DFT results

When Cs3F4Tl in No. 160 ((0001)-plane biaxial strain: -2%) is calculated with PBEsol, the lowest Γ-point phonon frequency excluding acoustic modes (imaginary reported as negative) is 33.93 1/cm.

When NbGeAs in I4mm is calculated with LDA, the lowest Γ-point phonon frequency excluding acoustic modes (imaginary reported as negative) is 164.9 1/cm.

When CdLa in No. 63 is calculated with MACE-MPA-0 (machine-learned potential), the lowest Γ-point phonon frequency excluding acoustic modes (imaginary reported as negative) is 47.95 1/cm.

We ran AM05 on KLuO2 in No. 194 and found that its lowest Γ-point phonon frequency excluding acoustic modes (imaginary reported as negative) is 39.07 1/cm.

When LiIO3 in P63 is calculated with PBEsol, the lowest Γ-point phonon frequency excluding acoustic modes (imaginary reported as negative) is 111.7 1/cm, the average lattice thermal conductivity at 300 K is 2.461 W/m-K, the phonon thermal conductivity κph in the plane normal to c at 300 K is 2.354 W/m-K, the lattice thermal conductivity parallel to c (300 K) is 2.675 W/m-K and the direction-averaged lattice contribution to the thermal conductivity at 300 K with every element isotopically pure is 2.466 W/m-K. In experiments on it, the thermal conductivity is 0.65 W/(m K) (α, single crystal, along c), the thermal conductivity is 1.27 W/(m K) (α, single crystal, in the basal plane) and the thermal conductivity is 0.65 W/(m K) (along c, 300 K).

When WCu5Al4 in P4/mmm is calculated with SevenNet-l3i5 (machine-learned potential) (remark: doubtful: it relaxed to a cell whose proportions differ from the given one's by over 8%), the lowest Γ-point phonon frequency excluding acoustic modes (imaginary reported as negative) is 35.60 1/cm.

We ran r2SCAN+D3(BJ) on S3Se3Sn2Zr in No. 156 and found that its lowest Γ-point phonon frequency excluding acoustic modes (imaginary reported as negative) is 19.63 1/cm.

We ran GFN1-xTB (tight binding) on Ga3Al2BAs6 in P3m1 (+0.8% biaxial strain in the (0001) plane) and found that its lowest Γ-point phonon frequency excluding acoustic modes (imaginary reported as negative) is 32.68 1/cm.

When AsGa4PSb2 in No. 25 (+1.5% [010] uniaxial strain, lateral dimensions fixed) is calculated with HSE06, the lowest Γ-point phonon frequency excluding acoustic modes (imaginary reported as negative) is 60.93 1/cm.

We ran PBEsol on Na2GeMoN4 in I-4 and found that its lowest Γ-point phonon frequency excluding acoustic modes (imaginary reported as negative) is 127.4 1/cm, its average high-frequency dielectric constant is 5.650, its polarization-averaged long-wavelength refractive index is 2.377 and its optical anisotropy Δn (ne − no) is 0.025.

We ran r2SCAN on CuIn3La4 in No. 25 (-1% strain applied along the [010] axis) and found that its lowest Γ-point phonon frequency excluding acoustic modes (imaginary reported as negative) is 25.91 1/cm.

We ran PBEsol on Al2In4N3Sb3 in No. 156 and found that its lowest Γ-point phonon frequency excluding acoustic modes (imaginary reported as negative) is 18.00 1/cm.